[r2SCAN + transition-state theory with a kT/h prefactor] germanium dangling bond back-bonded to three germanium atoms near the interface of HfO2 with Ge(001), 0.6 Å into the Ge from interface 1, the upper (001) face of Ge against HfO2, total charge 0, reaction: Ge-H → H in one of that atom's back bonds (remark: one path at one site in one model; the bonds that change differ from those named; the reactants have a lower arrangement; not checked against measurements): log₁₀ of the forward reaction rate (s⁻¹) including zero-point energy at 125 °C = 9.7, log₁₀ of the forward reaction rate (s⁻¹) including zero-point energy at 400 °C = 11.3
[binary-encounter-Bethe (BEB) theory on G0W0 levels//ωB97X-D3(BJ)] gaseous Pt(OH)2, name: dihydroxoplatinum (remark: not checked against measurements; a ground state's spin is unsure): Maxwell-averaged electron ionisation rate coefficient ⟨σv⟩ at Te = 2 eV = 2.9e-16 m³/s, Maxwell-averaged electron ionisation rate coefficient ⟨σv⟩ at Te = 3 eV = 2.4e-15 m³/s, Maxwell-averaged electron ionisation rate coefficient ⟨σv⟩ at Te = 5 eV = 1.5e-14 m³/s, Maxwell-averaged electron ionisation rate coefficient ⟨σv⟩ at Te = 10 eV = 7.5e-14 m³/s
[LAK on r2SCAN+rVV10 geometries] 2H-WSe2:Ru (P63/mmc, [Ru] = 6.7×10²⁰ cm⁻³, 4.17% of W sites), bulk layered crystal, periodic array of neutral dopants, at the undoped r2SCAN+rVV10 lattice, site symmetry mm2, no spin-orbit coupling (remark: not checked against measurements; another form is close in energy, and other methods may prefer it): doping shift of the fourth-lowest component of the split conduction band edge = 0.072 eV, weight in the spectral function of the fourth-lowest split conduction-band-edge level = 12 %, shift on doping of the fifth-lowest level into which the conduction band edge splits = 0.306 eV, spectral weight of the fifth-lowest level into which the conduction band edge splits = 11 %
[HSE] β-Ga2O3 (C2/m), Fe on Ga's site next to In on Ga's site, charge +1, spin 2, on the Ga site with 6 O at a mean 2.00 Å and the Ga site with 6 O at a mean 2.00 Å, about C1 symmetry, nucleus: In with 6 O at 2.06 to 2.21 Å, part of the defect, 3.12 Å from the atom with the most spin (remark: the ground state is unsure; the isotropic part lacks core polarization): ¹¹⁵In HFC tensor principal value closest to zero = 17.1 MHz, principal ¹¹⁵In hyperfine coupling constant of intermediate magnitude = 17.6 MHz, largest-magnitude principal value of the ¹¹⁵In hyperfine tensor = 20.8 MHz